Calculated properties

Task: estimate the r²SCAN+rVV10 result for the reaction O-H* + MoOF4 → O-MoOF3* + HF at a full inhibitor layer of (dimethylamino)trimethylsilane (bound by SiMe3(NMe2) + H* → SiC3H9* + C2H7N; 2.7 per nm²), less one molecule per cell, on OH-terminated amorphous Al₂O₃ (7.2 OH nm⁻²) (A = 1.11 nm² per cell) (remark: one patch of a glass that a learned potential made; the slab has a lower form).
Answer: interatomic distance between the reacting hydrogen and fluorine atoms at the transition state 1.22 angstrom, interatomic distance between the reacting molybdenum and oxygen atoms at the transition state 1.94 angstrom, interatomic distance between the reacting oxygen and hydrogen atoms at the transition state 1.16 angstrom and interatomic distance between the reacting molybdenum and fluorine atoms at the transition state 2.20 angstrom

Task: estimate the r²SCAN+rVV10 result for the reaction N-H* + MoF6 → N-MoF5* + HF at a full inhibitor layer of acetic acid (bound by AcOH + NH2* → C2H3O2* + NH3; 4.3 per nm²) on amorphous Si₃N₄ surface with 4.3 NH₂ nm⁻² and 4.3 NH nm⁻² (A = 1.16 nm² per cell) (remark: one patch of a glass that a learned potential made; the slab has a lower form).
Answer: interatomic distance between the reacting hydrogen and fluorine atoms at the transition state 1.10 angstrom, interatomic distance between the reacting molybdenum and nitrogen atoms at the transition state 2.02 angstrom, interatomic distance between the reacting nitrogen and hydrogen atoms at the transition state 1.33 angstrom and interatomic distance between the reacting molybdenum and fluorine atoms at the transition state 2.28 angstrom

Task: estimate the r²SCAN+rVV10 result for the reaction O-H* + MoOF4 → O-MoOF3* + HF at a full inhibitor layer of (dimethylamino)trimethylsilane (bound by SiMe3(NMe2) + H* → SiC3H9* + C2H7N; 2.8 per nm²) on amorphous SiO2 with 4.1 OH per nm² (1.45 nm² cell) (remark: an unconfirmed saddle; one patch of a glass that a learned potential made; the slab has a lower form).
Answer: interatomic distance between the reacting hydrogen and fluorine atoms at the transition state 1.16 angstrom, interatomic distance between the reacting molybdenum and oxygen atoms at the transition state 2.09 angstrom, interatomic distance between the reacting oxygen and hydrogen atoms at the transition state 1.17 angstrom and interatomic distance between the reacting molybdenum and fluorine atoms at the transition state 2.21 angstrom